Computed values

crystal; system; theory; remark; k_B T² d ln k/dT for the reaction from the adsorbed state at 250 °C [eV]; log10[k(250 °C)/s⁻¹] for the adsorbed precursor state reacting
methylated amorphous SiO2 (a model of SiOCH), with 2.8 Si-CH3 and 1.4 OH per nm²; "reaction O-H* + Ru(acac)3 → O-Ru(acac)2* + Hacac (Ru(acac)3 = tris(acetylacetonato)ruthenium) at a full inhibitor layer of acetic acid (bound by AcOH + OH* → C2H3O2* + H2O; 0.7 per nm²), 1.45 nm² cell, gas at 10 Pa"; transition-state theory on HSE06-D3(BJ)//r2SCAN+rVV10; "not checked against measurements; crowded by its periodic images; one patch of a glass that a learned potential made; the slab may have a lower form; with estimated vibrations"; 2.50; -13.6